DFT results

Calculations on the (0001) surface plane of rhombohedral Hf8In4N5 (No. 166) with DFT (r2SCAN) yield a surface energy of 0.76 J/m^2. With hybrid DFT (HSE06), we obtain for monoclinic InGa2Te3 (No. 12) a theoretical energy band gap of 1.75 eV. Calculations on calcium metagermanate perovskite (No. 62) with DD-r2SCANH with spin-orbit coupling yield a theoretical energy band gap of 5.01 eV. With r2SCAN+U, we obtain for cubic Ca6VO8 (No. 225) (remark: the magnetic order is undecided) a maximum local moment m_max of 0.83 μB, a saturation magnetic polarisation J_s of 0.06 T and an energy change from FM to the most stable non-FM ordering of 0.0 meV per magnetic atom.